First-principles data

Crystal  System  Method  Remark  Result
a-InGaZnO (In:Ga:Zn = 1:4:1)  O atom (bonded to 3 Ga; 2.84 Å from the defect) at an O vacancy (charge 0; the missing O was bonded to 1 In, 2 Ga and 1 Zn; nearest metals Ga at 1.5 Å, Zn at 1.7 Å, Ga at 2.3 Å, In at 2.3 Å and Ga at 3.5 Å)  r2SCAN  such values missed their lab check; a learned potential made the glass  C_Q (e²qQ/h) of ¹⁷O 5.05 MHz; asymmetry η_Q of the quadrupole coupling tensor 0.41
indium gallium oxide (amorphous, 1 In per 5 Ga)  O atom (bonded to 1 In and 2 Ga at 1.84 to 2.15 Å), defect-free, quenched sample 7  r2SCAN  such values missed their lab check; a learned potential made the glass  C_Q (e²qQ/h) of ¹⁷O 5.30 MHz; asymmetry η_Q of the quadrupole coupling tensor 0.32
indium gallium oxide (amorphous, 2 In per 1 Ga)  O atom (bonded to 1 In and 2 Ga; to 2 In and 2 Ga without the defect; 2.83 Å from the defect) at an O vacancy (charge +2; the missing O was bonded to 2 In and 1 Ga; nearest metals Ga at 2.6 Å, In at 2.6 Å, In at 2.8 Å, In at 3.2 Å and In at 3.4 Å)  HSE06 on r2SCAN geometries  such values missed their lab check; a learned potential made the glass; includes a lasting rearrangement of the glass  C_Q (e²qQ/h) of ¹⁷O 5.69 MHz
amorphous In-Ga-Zn oxide (In:Ga:Zn = 1:2:1)  O atom (bonded to 2 Ga and 1 Zn; 3.51 Å from the defect) at interstitial H (charge -1; as H on metal; nearest metals In at 1.7 Å, Ga at 1.8 Å, Ga at 2.5 Å, Zn at 3.1 Å and Ga at 3.4 Å)  LAK on r2SCAN geometries  such values missed their lab check; a learned potential made the glass; usually not the lowest form at this charge; includes a lasting rearrangement of the glass  C_Q (e²qQ/h) of ¹⁷O 5.68 MHz
amorphous In-Zn oxide (In:Zn = 2:1)  O atom (bonded to 4 In; 3.39 Å from the defect) at an O vacancy (charge +2; the missing O was bonded to 3 In and 1 Zn; nearest metals In at 2.0 Å, Zn at 2.4 Å, In at 2.5 Å, In at 2.6 Å and Zn at 3.2 Å)  r2SCAN  such values missed their lab check; a learned potential made the glass; the sign means little, as η is near 1  C_Q (e²qQ/h) of ¹⁷O 1.86 MHz; asymmetry η_Q of the quadrupole coupling tensor 0.93
a-InGaZnO (In:Ga:Zn = 2:3:1)  O atom (bonded to 2 In and 1 Ga; to 2 In and 2 Ga without the defect; 2.02 Å from the defect) at an O vacancy (charge 0; the missing O was bonded to 1 In, 1 Ga and 2 Zn; nearest metals Ga at 1.3 Å, Zn at 1.8 Å, Zn at 1.9 Å, In at 2.4 Å and In at 3.3 Å)  LAK on r2SCAN geometries  such values missed their lab check; a learned potential made the glass  C_Q (e²qQ/h) of ¹⁷O 3.96 MHz
amorphous Ga-Zn oxide (Ga:Zn = 5:1)  O atom (bonded to 3 Ga; 3.97 Å from the defect) at interstitial H (charge +1; as a hydroxyl; nearest metals Ga at 2.4 Å, Ga at 2.5 Å, Ga at 2.7 Å, Ga at 3.1 Å and Ga at 3.4 Å)  LAK on r2SCAN geometries  such values missed their lab check; a learned potential made the glass; includes a lasting rearrangement of the glass  C_Q (e²qQ/h) of ¹⁷O 4.33 MHz
amorphous Ga2O3  O atom (bonded to 3 Ga; 3.42 Å from the defect) at an O vacancy holding one H (charge +1; as H on metal; the missing O was bonded to 3 Ga; nearest metals Ga at 2.0 Å, Ga at 2.0 Å, Ga at 2.2 Å, Ga at 3.1 Å and Ga at 3.3 Å)  LAK on r2SCAN geometries  such values missed their lab check; a learned potential made the glass  C_Q (e²qQ/h) of ¹⁷O 4.65 MHz
gallium zinc oxide (amorphous, 1 Ga per 1 Zn)  O atom (bonded to 1 Ga and 2 Zn; 3.72 Å from the defect) at an O vacancy (charge +2; the missing O was bonded to 2 Ga and 1 Zn; nearest metals Zn at 2.1 Å, Ga at 2.1 Å, Ga at 2.5 Å, Ga at 3.1 Å and Ga at 3.7 Å)  r2SCAN  such values missed their lab check; a learned potential made the glass; includes a lasting rearrangement of the glass  C_Q (e²qQ/h) of ¹⁷O 5.27 MHz; asymmetry η_Q of the quadrupole coupling tensor 0.60
a-InGaZnO (In:Ga:Zn = 3:2:1)  O atom (bonded to 3 In and 1 Ga at 2.13 to 2.26 Å), defect-free, quenched sample 3  HSE06 on r2SCAN geometries  such values missed their lab check; a learned potential made the glass  C_Q (e²qQ/h) of ¹⁷O 2.60 MHz
amorphous In-Zn oxide (In:Zn = 1:5)  O atom (bonded to 3 In and 1 Zn; 3.15 Å from the defect) at an O vacancy (charge +2; the missing O was bonded to 3 In and 1 Zn; nearest metals In at 2.3 Å, In at 2.4 Å, In at 2.7 Å, Zn at 2.8 Å and Zn at 3.2 Å)  HSE06 on r2SCAN geometries  such values missed their lab check; a learned potential made the glass  C_Q (e²qQ/h) of ¹⁷O -2.55 MHz
amorphous In-Zn oxide (In:Zn = 5:1)  O atom (bonded to 3 In and 1 Zn; 3.64 Å from the defect) at an O vacancy with one H 3.7 Å away (charge -1; as H on metal; the missing O was bonded to 3 In; the metals nearest to the vacant site are In at 1.9 Å, In at 2.0 Å, In at 2.4 Å, In at 2.7 Å and Zn at 4.0 Å)  LAK on r2SCAN geometries  such values missed their lab check; a learned potential made the glass; the structure isn't a minimum in HSE06; it may ionize in a larger cell; metals trap two of the electrons, and in HSE06 such forms are almost never as stable as charge +1  C_Q (e²qQ/h) of ¹⁷O -2.65 MHz
indium gallium oxide (amorphous, 1 In per 1 Ga)  O atom (bonded to 2 In and 1 Ga; 3.97 Å from the defect) at an O vacancy (charge +2; the missing O was bonded to 1 In and 2 Ga; nearest metals Ga at 1.8 Å, In at 1.9 Å, Ga at 2.9 Å, Ga at 3.2 Å and In at 3.7 Å)  r2SCAN  such values missed their lab check; a learned potential made the glass  C_Q (e²qQ/h) of ¹⁷O 4.57 MHz; asymmetry η_Q of the quadrupole coupling tensor 0.48
a-InGaZnO (In:Ga:Zn = 3:1:1)  O atom (bonded to 3 In and 1 Zn at 2.10 to 2.24 Å), defect-free, quenched sample 5  HSE06 on r2SCAN geometries  such values missed their lab check; a learned potential made the glass  C_Q (e²qQ/h) of ¹⁷O -1.95 MHz
a-InGaZnO (In:Ga:Zn = 5:1:6)  O atom (bonded to 2 In and 2 Zn; 3.08 Å from the defect) at two interstitial H from a split H2 (charge 0; as one H on metal and a hydroxyl; the metals nearest to either H are Zn at 1.7 Å, Zn at 1.8 Å, In at 2.7 Å, Zn at 2.7 Å and Zn at 2.7 Å)  HSE06 on r2SCAN geometries  such values missed their lab check; a learned potential made the glass  C_Q (e²qQ/h) of ¹⁷O 4.08 MHz
a-InGaZnO (In:Ga:Zn = 1:3:2)  O atom (bonded to 1 In and 2 Ga at 1.86 to 2.24 Å), defect-free, quenched sample 8  HSE06 on r2SCAN geometries  such values missed their lab check; a learned potential made the glass  C_Q (e²qQ/h) of ¹⁷O 3.89 MHz
a-InGaZnO (In:Ga:Zn = 1:3:6)  O atom (bonded to 1 In, 1 Ga and 2 Zn; to 1 Ga and 2 Zn without the defect; 3.55 Å from the defect) at interstitial H (charge -1; as a hydroxyl; nearest metals Zn at 2.5 Å, Ga at 2.5 Å, Zn at 2.5 Å, Ga at 2.7 Å and Zn at 3.0 Å)  r2SCAN  such values missed their lab check; a learned potential made the glass; metals trap two of the electrons, and in HSE06 such forms are almost never as stable as charge +1; includes a lasting rearrangement of the glass  C_Q (e²qQ/h) of ¹⁷O -2.38 MHz; asymmetry η_Q of the quadrupole coupling tensor 0.81
amorphous In-Ga-Zn oxide (In:Ga:Zn = 2:1:2)  O atom (bonded to 2 In, 1 Ga and 1 Zn; 3.84 Å from the defect) at an O vacancy holding one H (charge +1; as H on metal; the missing O was bonded to 2 In and 1 Zn; nearest metals In at 2.1 Å, Zn at 2.5 Å, Zn at 2.6 Å, In at 2.7 Å and Zn at 3.2 Å)  LAK on r2SCAN geometries  such values missed their lab check; a learned potential made the glass  C_Q (e²qQ/h) of ¹⁷O -1.46 MHz
indium gallium oxide (amorphous, 3 In per 1 Ga)  O atom (bonded to 4 In; 3.00 Å from the defect) at an O vacancy (charge 0; the missing O was bonded to 4 In; nearest metals In at 1.7 Å, In at 2.3 Å, In at 2.6 Å, In at 2.7 Å and Ga at 2.9 Å)  r2SCAN  such values missed their lab check; a learned potential made the glass; it may ionize in a larger cell  C_Q (e²qQ/h) of ¹⁷O 2.98 MHz; asymmetry η_Q of the quadrupole coupling tensor 0.55
indium zinc oxide (amorphous, 1 In per 2 Zn)  O atom (bonded to 2 In and 2 Zn; to 2 In and 3 Zn without the defect; 3.44 Å from the defect) at an O vacancy holding two H (charge +2; as one H on metal and a hydroxyl; the missing O was bonded to 2 In and 2 Zn; nearest metals In at 2.1 Å, Zn at 2.1 Å, Zn at 2.4 Å, In at 2.8 Å and Zn at 3.0 Å)  LAK on r2SCAN geometries  such values missed their lab check; a learned potential made the glass  C_Q (e²qQ/h) of ¹⁷O 1.42 MHz
gallium zinc oxide (amorphous, 1 Ga per 5 Zn)  O atom (bonded to 4 Zn; 3.70 Å from the defect) at interstitial H (charge -1; as a hydroxyl; nearest metals Zn at 2.3 Å, Zn at 2.3 Å, Zn at 2.4 Å, Zn at 2.4 Å and Zn at 2.5 Å)  r2SCAN  such values missed their lab check; a learned potential made the glass; it may ionize in a larger cell; metals trap two of the electrons, and in HSE06 such forms are almost never as stable as charge +1; includes a lasting rearrangement of the glass  C_Q (e²qQ/h) of ¹⁷O -3.57 MHz; asymmetry η_Q of the quadrupole coupling tensor 0.38
a-InGaZnO (In:Ga:Zn = 4:1:1)  O atom (of a hydroxyl; neighbours In at 2.14 Å (which has 5 O), Zn at 2.21 Å (4 O), In at 2.27 Å (6 O); H at 0.984 Å; 0.98 Å from the defect) at interstitial H (charge -1; as a hydroxyl; nearest metals In at 2.4 Å, Ga at 2.5 Å, In at 2.5 Å, In at 2.6 Å and Zn at 2.7 Å)  HSE06 on r2SCAN geometries  such values missed their lab check; a learned potential made the glass; it may ionize in a larger cell; metals trap two of the electrons, and in HSE06 such forms are almost never as stable as charge +1; includes a lasting rearrangement of the glass  C_Q (e²qQ/h) of ¹⁷O -5.29 MHz; asymmetry η_Q of the quadrupole coupling tensor 0.71
a-InGaZnO (In:Ga:Zn = 2:1:3)  O atom (bonded to 2 In and 1 Ga; 3.95 Å from the defect) at interstitial H (charge +1; as a hydroxyl; nearest metals Zn at 2.4 Å, Zn at 2.5 Å, In at 2.5 Å, Ga at 2.7 Å and In at 2.7 Å)  LAK on r2SCAN geometries  such values missed their lab check; a learned potential made the glass; includes a lasting rearrangement of the glass  C_Q (e²qQ/h) of ¹⁷O 3.93 MHz
a-InGaZnO (In:Ga:Zn = 1:1:2)  O atom (of a hydroxyl; neighbours Ga at 1.87 Å (which has 4 O), In at 2.16 Å (5 O); H at 1.006 Å; 1.01 Å from the defect) at interstitial H (charge +1; as a hydroxyl; nearest metals Ga at 2.5 Å, Zn at 2.6 Å, Ga at 2.7 Å, In at 2.7 Å and In at 2.8 Å)  HSE06 on r2SCAN geometries  such values missed their lab check; a learned potential made the glass; includes a lasting rearrangement of the glass  C_Q (e²qQ/h) of ¹⁷O 5.84 MHz; asymmetry η_Q of the quadrupole coupling tensor 0.38